Calculated properties

- LiCuO2 (C2/m): DFT (r2SCAN) incompressibility 92 GPa